First-principles data

According to r2SCAN ΔSCF on r2SCAN+rVV10 geometries, a Xe atom (bonded to La of the surface) of reacted XeF2 (split into Xe (on La) and 2 × F (on La)) on La2O3(0001) (hexagonal phase, clean surface) (coverage 0.83 per nm²) (remark: not checked against measurements; other products may be lower) has a Xe 3d5/2 binding-energy shift excluding final-state relaxation, relative to Xe coordinated to 2 F in gaseous XeF2 of -2.49 eV.